Computed values

[r²SCAN+rVV10] MgTe2O5(001) [Pbcn] with a Ti5Te4(100) [I4/m] overlayer (remark: this method failed a lab check: work of separation): work of separation = 0.37 J/m²
[r²SCAN+rVV10] TiC(100) [Fm-3m] with a WN(10-10) [P-6m2] overlayer: work of separation = 0.69 J/m², shortest distance across = 2.57 Å, contact potential = 0.42 eV
[r²SCAN+rVV10] Os(0001) on top of diamond-type C(110): spacing = 1.93 Å
[r²SCAN with hybrid band edges] Pr0.8Al0.2O1.5 on 4H-SiC (remark: a learned potential made the glass; 4f levels left out): hole barrier = 1.923 eV
[r²SCAN with HSE06 band edges] Gd–AlN(0001) interface (remark: this method failed its lab check; 4f levels left out): electron barrier = 1.24 eV, hole barrier = 4.37 eV
[r²SCAN+rVV10] MgO(100) [Fm-3m] with a NbAs2(20-1) [C2/m] overlayer (remark: this method failed a lab check: work of separation): work of separation = 0.45 J/m²
[r²SCAN+rVV10 with HSE06 band edges] CuAl2(110) [I4/mcm]/WS2(0001) [P63/mmc] (remark: this method failed a lab check: a barrier's change between two metals on one substrate): electron barrier = 0.54 eV, hole barrier = 0.96 eV
[r²SCAN+rVV10 with HSE06 band edges] ScAl3N4(010) [Cm] [wurtzite (11-20)]/GeSb2Te4(0001) [R-3m]: valence offset (film less substrate) = -1.50 eV
[r²SCAN+rVV10] Pm-3n Nb3Pt(111) on P63mc Ru7B3(0001): work of separation = 6.09 J/m², shortest distance across = 2.50 Å, contact potential = -0.79 eV
[r²SCAN+rVV10 with HSE06 band edges] SrCN2(01-12) [R-3m]/InSb(110) [F-43m]: valence offset (film less substrate) = -1.27 eV, conduction offset (film less substrate) = 3.05 eV
[dielectric-dependent PBE0] amorphous B0.8Al0.2O1.5 on Si (remark: a learned potential made the glass; this method failed its lab check): calculated insulator gap = 9.316 eV
[r²SCAN+rVV10] ZrRu(110) [Pm-3m] with a Co(10-11) [P63/mmc] overlayer: work of separation = 4.50 J/m², shortest distance across = 2.54 Å, contact potential = 0.58 eV
[r²SCAN+rVV10] SiC2N4(110) [Pn-3m] with a PbTiO3(110) [Pm-3m] overlayer: shortest distance across = 1.59 Å, interface dipole = -0.82 eV
[r2SCAN meta-GGA] NbSi2 on AlAs(001): interface energy = 1.60 J/m²
[r²SCAN+rVV10] WS2(0001) [P63/mmc] with a 6H SiC(0001)B overlayer: work of separation = 0.59 J/m², shortest distance across = 2.30 Å, interface dipole = 0.48 eV
[HSE06 hybrid DFT] gallium substituted for germanium or silicon at the interface of Ge grown on Si(111), incorporated dose: 1.95x10^14 at/cm2: segregation energy (from the interior of Si) = -0.53 eV, segregation energy (from the interior of Ge) = 0.08 eV, partition energy (inside Ge less inside Si) = -0.61 eV
[dielectric-dependent PBE0] amorphous Hf0.8Ti0.2O1.71N0.19 on GaN (remark: a learned potential made the glass): calculated insulator gap = 4.704 eV
[r²SCAN+rVV10] SrHfO3(101) [Pnma] with an YZn(100) [Pm-3m] overlayer: shortest distance across = 2.30 Å, interface dipole = 1.36 eV
[r²SCAN+rVV10] Ag(111) on top of baddeleyite-type HfO2(−111) (remark: this method failed a lab check: a work of adhesion's change between two substrates): work of separation = 0.75 J/m², work of adhesion (at most twice the metal's surface energy) = 0.75 J/m², contact angle = 113 degrees
[r²SCAN with HSE06 band edges] ReO3 on Si(111) (remark: this method failed its lab check): electron barrier = 0.50 eV, hole barrier = 0.62 eV
[r²SCAN+rVV10 with HSE06 band edges] Te(10-10) [P3121]/HfZrO4(110) [P-1] [baddeleyite (110)]: valence offset (film less substrate) = 2.46 eV, conduction offset (film less substrate) = -2.50 eV
[r2SCAN meta-GGA] F_O substitutional defect at the interface between Au(001) and β-Ga2O3(100), incorporated dose: 2.83x10^14 at/cm2 (remark: a lone dopant may differ; an idealized interface; this method failed its lab check on Si and Ge): electron barrier = 0.10 eV, hole barrier = 2.93 eV
[HSE06 + SOC] AlAs/GaAs0.6875P0.3125 on GaAs0.6875P0.3125(001): electron barrier from the first layer into the second = 0.263 eV, hole barrier from the first layer into the second = -0.415 eV, calculated first layer's gap = 1.867 eV, calculated second layer's gap = 1.716 eV
[a dielectric-dependent hybrid + SOC] NaSbO3/SrTiO3 on SrTiO3(001) (remark: this method failed a lab check: barrier for electrons): electron barrier from the first layer into the second = 1.215 eV
[r²SCAN+rVV10 with HSE06 band edges] ZrTe2/monolayer WS2 junction (remark: this method failed a lab check: a barrier's change between two contacts, against spectra): electron barrier = 1.167 eV, hole barrier = 0.90 eV
[r²SCAN+rVV10] Pm-3m LaPd3(111) on P63/mmc BN(0001) (remark: this method failed a lab check: work of separation): work of separation = 0.51 J/m²
[r²SCAN+rVV10 with HSE06 band edges] ZrC(100)/monolayer arsenene junction (remark: this method failed a lab check: a barrier's change between two contacts, against spectra): electron barrier = 0.606 eV, hole barrier = 1.499 eV
[r²SCAN+rVV10 with HSE06 band edges] AlGaAs2(100) [P-4m2] [zincblende (110)]/MgMoN2(10-12) [P63/mmc]: valence offset (film less substrate) = -0.47 eV, conduction offset (film less substrate) = 0.00 eV
[r2SCAN meta-GGA] crystalline MoTaN2 on amorphous HfSiO4 with 2 O/nm² between them (remark: a learned potential made the glass): work function of the parted electrode = 4.466 eV, unrelaxed work of separation = 2.163 J/m²
[r²SCAN+rVV10] Sc2O3(100) [Ia-3] with a Sr4As2O(001) [I4/mmm] overlayer: work of separation = 1.55 J/m², shortest distance across = 2.34 Å, interface dipole = 1.74 eV
[r²SCAN with HSE06 band edges] PdCoO2–ZnO(0001) interface (remark: this method failed its lab check): electron barrier = 1.30 eV, hole barrier = 1.20 eV
[r²SCAN+rVV10 with HSE06 band edges] Pd(100)/monolayer MoSSe (Se side down) junction (remark: this method failed a lab check: a barrier's change between two contacts, against spectra): electron barrier = 1.135 eV, hole barrier = 0.812 eV